crystal	case	method	remark	result
clean W(110)	NH3 adsorbed on a full inhibitor layer of aniline (bound by aniline → C6H6N* + ½ H2; 2.7 per nm²), 1.48 nm² supercell	r2SCAN+rVV10	includes a rearrangement of the surface	Δμ per cell on adsorption (positive for positive end outward) 0.15 e Å; Δφ on adsorption -0.18 eV; vibrational zero-point term in the adsorption energy 0.12 eV; ΔS_ads (harmonic, 250 °C, 1 bar) -154 J/(mol K)
non-crystalline Al2O3 with 7.2 surface OH groups per square nanometer	reaction C7H5O2* + H* → PhCOOH at a full inhibitor layer of benzoic acid (bound by PhCOOH + OH* → C7H5O2* + H2O; 4.5 per nm²), 1.11 nm² supercell	transition-state theory on r2SCAN+rVV10	this method missed its lab check on layers' densities and losses; one patch of a glass that a learned potential made; the saddle may be that of another motion; the slab has a lower form	Arrhenius activation energy Ea,f of the forward step, T = 250 °C 1.22 eV; log10 of the forward pre-exponential factor (in s⁻¹) at 250 °C 13.4; log10[k₊ (s⁻¹)] for the forward reaction at 250 °C 1.7; log10 of the reverse rate constant in s⁻¹ at 250 °C 11.5
clean Ru(0001)	triisobutylaluminium adsorbed on a full inhibitor layer of butanethiol (bound by BuSH → C4H9S* + ½ H2; 5.7 per nm²), 1.57 nm² supercell	r2SCAN+rVV10	-	shortest distance from the molecule's Al to an inhibitor's H 3.04 Å; height of the precursor Al atom above the topmost heavy atom of the undisturbed layer 3.2 Å; Q_Bader(adsorbate) 0.01 e
non-crystalline SiO2 with 4.1 surface OH groups per square nanometer	reaction AlHMe2 → AlC2H6* + H* (AlHMe2 = hydridodimethylaluminium) at a full inhibitor layer of (dimethylamino)trimethylsilane (bound by SiMe3(NMe2) + H* → SiC3H9* + C2H7N; 2.8 per nm²), less one molecule per cell,, supercell area 1.45 nm², p_gas = 10 Pa	transition-state theory on r2SCAN+rVV10	not checked against measurements; one patch of a glass that a learned potential made; the product can fall back, so it assumes a further step that takes 1 s; the slab has a lower form; with estimated vibrations	log10 of the net rate per site in s⁻¹ at 150 °C, for this reaction in the absence of competing ones -0.3; log10 of the net rate per site in s⁻¹ at 250 °C, for this reaction in the absence of competing ones -1.7; log10 of the net rate per site in s⁻¹ at 350 °C, for this reaction in the absence of competing ones -3.7
bare Cu(111)	reaction [C6H6N]* + RuCpEt(CO)2 → Et* + [C6H6N]Ru(C5H5)(CO)2 (RuCpEt(CO)2 = dicarbonyl(cyclopentadienyl)(ethyl)ruthenium) at a full inhibitor layer of aniline (bound by aniline → C6H6N* + ½ H2; 5.4 per nm²), 1.48 nm² cell	r2SCAN+rVV10	not checked against measurements; a surface atom is drawn up, over an unknown barrier; an inhibitor lifts off the surface, over an unknown barrier; from a constrained structure, not a true saddle	saddle-point energy relative to the isolated reactants 3.28 eV; energy barrier with respect to the adsorbed state 3.76 eV
non-crystalline HfO2 with 6.7 surface OH groups per square nanometer	reaction FC6H4NH2* → FC6H4NH2 at a full inhibitor layer of FC6H4NH2 (bound by FC6H4NH2 + OH* → C6H5NF* + H2O; 3.3 per nm²), 1.19 nm² supercell	rev-vdW-DF2//r2SCAN+rVV10	r2SCAN+rVV10 missed its lab check on layers' densities and losses; one patch of a glass that a learned potential made	reaction energy ΔE, products in the adsorbed state -0.06 eV; reaction energy ΔE, products fully separated 1.06 eV; reaction energy for desorption of the gaseous product 1.13 eV
clean (100)-oriented TiN surface	reaction Cu(dmap)2 → Cu(dmap)* + dmap* (Cu(dmap)2 = bis(1-dimethylamino-2-propoxo)copper), supercell area 1.78 nm², p_gas = 10 Pa	transition-state theory on optB88-vdW//r2SCAN+rVV10	r2SCAN+rVV10 missed its lab check on sticking probabilities; a higher saddle may lie on the way; a lower path may exist; a structure isn't fully relaxed; the adsorbed molecule has a nearly broken bond	Arrhenius activation energy of the reaction from the adsorbed state at 250 °C 0.68 eV; log10 of the surface reaction rate constant relative to the adsorbed state, k in s⁻¹, T = 250 °C 6.5; log10 of the forward rate per site in s⁻¹ at 250 °C, ignoring the reverse reaction 4.1
hydroxylated hexagonal La2O3(0001) (10.0 OH/nm²)	reaction Ru(tmm)(CO)3 → Ru(tmm)(CO)2* + CO (Ru(tmm)(CO)3 = tricarbonyl(trimethylenemethane)ruthenium) at a full inhibitor layer of butanethiol (bound by BuSH + OH* → C4H9S* + H2O; 5.8 per nm²), 1.20 nm² supercell	HSE06-D3(BJ)//r2SCAN+rVV10	not checked against measurements; from a constrained structure, not a true saddle; the slab has a lower form; the surface has many forms, and lower ones may exist	saddle-point energy relative to the isolated reactants 7.96 eV; energy barrier with respect to the adsorbed state 8.28 eV; increase in TS energy caused by the inhibitor, relative to the uninhibited surface, each at its best site 7.30 eV
AlN(0001), with NH2 on three in four of the top Al atoms and NH3 on the rest, carrying the product of Mo(PhEt)2 → Mo(PhEt)* + PhEt	reaction Mo(PhEt)* + H2 → Mo(H2)* + PhEt (with the co-reactant's H-H bond parted), supercell area 1.00 nm², p_gas = 10 Pa	transition-state theory on HSE06-D3(BJ)//r2SCAN+rVV10	not checked against measurements; a lower path may exist; from a constrained structure, not a true saddle; its electronic state is in doubt; the polar slab has an unscreened field; the precursor's own reaction is doubtful; with estimated vibrations	Arrhenius activation energy of the reaction from the adsorbed state at 250 °C 0.59 eV; log10 of the surface reaction rate constant relative to the adsorbed state, k in s⁻¹, T = 250 °C 6.0; log10 of the reaction probability per impingement at T = 250 °C -10.2
hydroxylated wurtzite ZnO(0001), with 5.6 bridging OH per nm²	MoCl5 adsorbed on a full inhibitor layer of aniline (bound by aniline + OH* → C6H6N* + H2O; 4.9 per nm²), less one molecule per cell,, 1.44 nm² cell	rev-vdW-DF2//r2SCAN+rVV10	not checked against measurements; the adsorbed precursor is ionized, so this holds only at about one per cell; the polar slab has an unscreened field	non-dissociative adsorption energy (negative if bound) -0.83 eV
Mo(110), with half a layer of O in threefold hollows (2×1)	reaction MoCl5 → MoCl4* + Cl* at a full inhibitor layer of butanethiol (bound by BuSH → C4H9S* + ½ H2; 5.0 per nm²), less one molecule per cell,, 1.82 nm² cell, gas at 10 Pa	transition-state theory on rev-vdW-DF2//r2SCAN+rVV10	not checked against measurements; a product has no bond to the surface, and might desorb; an unconfirmed saddle; each molecule is taken to wait as the bound ion; the adsorbed precursor is ionized, so this holds only at about one per cell; the product can fall back, so it assumes a further step that takes 1 s; the reference layer relaxed to a lower form; with estimated vibrations	log10 of the net rate per site in s⁻¹ at 250 °C, for this reaction in the absence of competing ones -2.8; log10 of the net rate per site in s⁻¹ at 400 °C, for this reaction in the absence of competing ones -5.2; log10 of the net rate per site in s⁻¹ at 550 °C, for this reaction in the absence of competing ones -6.8
hydroxylated monoclinic ZrO2(-111), with 4.5 bridging OH per nm², carrying the product of Ru(dmbd)(CO)3 → Ru(dmbd)(CO)2* + CO	reaction Ru(dmbd)(CO)2* + H2 → Ru(dmbd)(CO)(H2)* + CO, supercell area 1.33 nm², p_gas = 10 Pa	transition-state theory on HSE06-D3(BJ)//r2SCAN+rVV10	not checked against measurements	log10 of the surface reaction rate constant relative to the adsorbed state, k in s⁻¹, T = 250 °C -5.3
Si(100)(2×1) saturated with one NH2/H pair per dimer (all NH2 on one side of the row)	reaction N-H* + MoOCl4 → N-MoOCl3* + HCl, 1.18 nm² supercell	optB88-vdW//r2SCAN+rVV10	not checked against measurements	reaction energy between isolated reactants and isolated products -0.47 eV
H-terminated Si0.5Ge0.5(100)-(2×1) (one H per dimer atom)	reaction PH2(tBu) → PH(tBu)* + H* (PH2(tBu) = (tert-butyl)phosphine), 1.22 nm² supercell	r2SCAN+rVV10	one random arrangement of the alloy	length of the new P-Si bond in the product 2.28 Å; length of the new H-Ge bond in the product 1.53 Å